Simulation summary

Co4Ni [Immm] was studied in MEAM (force field) (remark: without LO-TO splitting), where its top zone-centre optical mode equals 320 cm^-1.
Au3AgCu2 [P4/mmm] was studied in PET-OMat-S (machine-learned potential) (remark: without LO-TO splitting), where its top zone-centre optical mode equals 184 cm^-1.
RhAuCuZn [F-43m] was studied in PET-OMAD-S (machine-learned potential) (remark: without LO-TO splitting), where its top zone-centre optical mode equals 204 cm^-1.
InSbTe2 [R3m] was studied in PET-OMat-S (machine-learned potential) (remark: without LO-TO splitting), where its top zone-centre optical mode equals 139 cm^-1.
FeCo2Ni2 [R3m] was studied in MEAM (force field) (remark: without LO-TO splitting), where its top zone-centre optical mode equals 294 cm^-1.
Within GGA-PBEsol, VCr3 [Cmcm] (remark: without LO-TO splitting) is found to have a top zone-centre optical mode of 344 cm^-1.
Within EAM (force field), Fe3Ni4 [Immm] (remark: without LO-TO splitting) is found to have a top zone-centre optical mode of 494 cm^-1.
Within GGA-PBEsol, MoPd2Au2 [P-3m1] (remark: without LO-TO splitting) is found to have a top zone-centre optical mode of 216 cm^-1.
Within MACE-MPA-0 (machine-learned potential), RhCo2Ni2Al5 [P4/mmm] (remark: without LO-TO splitting) is found to have a top zone-centre optical mode of 359 cm^-1.
La4Ir2Rh [C2/m] was studied in GGA-PBEsol (remark: without LO-TO splitting), where its top zone-centre optical mode equals 154 cm^-1.
LiTlZnSe2 [C2/m] was studied in GGA-PBEsol (remark: without LO-TO splitting), where its top zone-centre optical mode equals 372 cm^-1.
Within PET-OMat-S (machine-learned potential), Sr2Cu [I4/mcm] (remark: without LO-TO splitting) is found to have a top zone-centre optical mode of 119 cm^-1.
Co3PtPd2 [C2/m] was studied in EAM (force field) (remark: without LO-TO splitting), where its top zone-centre optical mode equals 264 cm^-1.
Within PET-OMAD-S (machine-learned potential), Pd3Au2In2Sn [R3m] (remark: without LO-TO splitting) is found to have a top zone-centre optical mode of 208 cm^-1.
TaW3Mo8 [Immm] was studied in GGA-PBEsol (remark: without LO-TO splitting), where its top zone-centre optical mode equals 273 cm^-1.
Ca2RhAl [R3m] was studied in PET-OMAD-S (machine-learned potential) (remark: without LO-TO splitting), where its top zone-centre optical mode equals 363 cm^-1.
Zr3Ni [Cmcm] was studied in GGA-PBEsol (remark: without LO-TO splitting), where its top zone-centre optical mode equals 219 cm^-1.
Within MACE-MPA-0 (machine-learned potential), PtAg3 [R-3m] (remark: without LO-TO splitting) is found to have a top zone-centre optical mode of 154 cm^-1.
Pd8Al2Sb [C2/m] was studied in GGA-PBEsol (remark: without LO-TO splitting), where its top zone-centre optical mode equals 337 cm^-1.
Within MACE-MPA-0+D3(BJ) (machine-learned potential), NbSe2IBr [P-1] (remark: without LO-TO splitting) is found to have a top zone-centre optical mode of 313 cm^-1.
CoPtGe4 [R-3m] was studied in PET-OMat-S (machine-learned potential) (remark: without LO-TO splitting), where its top zone-centre optical mode equals 228 cm^-1.
Within PET-OMat-S (machine-learned potential), RuRhCoAl [P3m1] (remark: without LO-TO splitting) is found to have a top zone-centre optical mode of 364 cm^-1.
Within GGA-PBEsol, La6GeTe5 [C2/m] (remark: without LO-TO splitting) is found to have a top zone-centre optical mode of 164 cm^-1.
Co6Ga5Ge [Cmmm] was studied in r²SCAN (remark: doubtful; without LO-TO splitting), where its top zone-centre optical mode equals 269 cm^-1.
MgPb3S4 [R-3m] was studied in PET-MAD-S 1.6 (machine-learned potential) (remark: without LO-TO splitting), where its top zone-centre optical mode equals 302 cm^-1.
Within GGA-PBEsol, Fe2Co3Ni2 [R3m] (remark: without LO-TO splitting) is found to have a top zone-centre optical mode of 297 cm^-1.
CdHg4STe4 [Imm2] was studied in GGA-PBEsol (remark: without LO-TO splitting), where its top zone-centre optical mode equals 233 cm^-1.
Within GGA-PBEsol, Mn2Ag2AsS6 [C2/m] (remark: not the ground state; without LO-TO splitting) is found to have a top zone-centre optical mode of 396 cm^-1.
HgZn3S3Se [R3m] was studied in GGA-PBEsol (remark: without LO-TO splitting), where its top zone-centre optical mode equals 332 cm^-1.
Within SevenNet-0 (machine-learned potential), TiMnFeCo [F-43m] (remark: without LO-TO splitting) is found to have a top zone-centre optical mode of 198 cm^-1.
Within MACE-MPA-0 (machine-learned potential), NiAgAl3 [R3m] (remark: without LO-TO splitting) is found to have a top zone-centre optical mode of 296 cm^-1.
Nb4W2Mo3 [P-3m1] was studied in MACE-MPA-0 (machine-learned potential) (remark: without LO-TO splitting), where its top zone-centre optical mode equals 230 cm^-1.